Computed values

- cubic Y$_{2}$O$_{3}$ [Ia-3, cubic], cobalt substitutional on yttrium (Co$_\text{Y}$), charge -2, spin 1, on the Y site with 6 O at a mean 2.28 Å, about C1 symmetry, nucleus: Y with 6 O at 2.23 to 2.34 Å, 3.28 Å from the atom with the most spin: PBEsol on HSE06 geometries (remark: hardly checked against measurements for such a metal; the isotropic part lacks core polarization) isotropic ⁸⁹Y hyperfine coupling a 3.94 MHz, axial ⁸⁹Y hyperfine coupling b (A∥ = a + 2b) 0.15 MHz
- hexagonal La$_{2}$O$_{3}$, oxygen vacancy defect next to an yttrium substitutional on lanthanum (Vac$_\text{O}$–Y$_\text{La}$), charge +1, spin 1/2, on the O site with 6 La at a mean 2.73 Å, about Cs symmetry, nucleus: Y with 6 O at 2.19 to 2.61 Å, part of the defect, 3.97 Å from the atom with the most spin: r²SCAN on HSE06 geometries (remark: the isotropic part lacks core polarization) isotropic ⁸⁹Y hyperfine coupling a -18.7 MHz, axial ⁸⁹Y hyperfine coupling b (A∥ = a + 2b) -2.96 MHz
- monoclinic ZrO$_{2}$ [P2$_{1}$/c, monoclinic], yttrium substitutional on zirconium (Y$_\text{Zr}$), charge 0, spin 1/2, about C1 symmetry, nucleus: Y with 7 O at 2.17 to 2.37 Å, part of the defect, 2.37 Å from the atom with the most spin: r²SCAN on HSE06 geometries (remark: a lower, rearranged state exists; the isotropic part lacks core polarization) isotropic ⁸⁹Y hyperfine coupling a 3.35 MHz, axial ⁸⁹Y hyperfine coupling b (A∥ = a + 2b) 0.11 MHz
- corundum (Al$_{2}$O$_{3}$), yttrium substitutional on aluminum next to a carbon substitutional on oxygen (Y$_\text{Al}$–C$_\text{O}$), charge +1, spin 1/2, about C1 symmetry, nucleus: Y with 6 O at 2.06 to 3.06 Å and 1 C at 2.49 Å, part of the defect, 2.49 Å from the atom with the most spin: HSE (remark: a lower, rearranged state exists; the isotropic part lacks core polarization) isotropic ⁸⁹Y hyperfine coupling a -23.0 MHz, axial ⁸⁹Y hyperfine coupling b (A∥ = a + 2b) -4.64 MHz